Simulation summary

Task: estimate the HSE06 hybrid DFT result for the (1 0 0) facet of monoclinic MgAg<sub>3</sub>ZnGa (P2<sub>1</sub>/m, monoclinic) (t<sub>film</sub> = 7.4 Å).
Answer: work function 4.2 eV

Q: What does optB86b-vdW give for a neutral Ag-on-Pt antisite in PtPd2Ag3 (P-3m1) (36-atom cell)?
A: The mean density of states in a window of roughly ±0.4 eV centred on E<sub>F</sub> is 0.625 states/eV per atom.

Task: estimate the GGA-PBEsol result for a S atom occupying a Te lattice site (next to 1 Ag and 3 Ga) in rhombohedral silver gallium telluride (R3m, rhombohedral) (site fraction 1/14).
Answer: substitution energy 0.0 eV

Q: What does GGA-PBEsol give for orthorhombic Mg<sub>2</sub>CdSe<sub>2</sub>Te (Cmc2<sub>1</sub>, orthorhombic)?
A: The mean atomic volume is 29 Å^3/atom.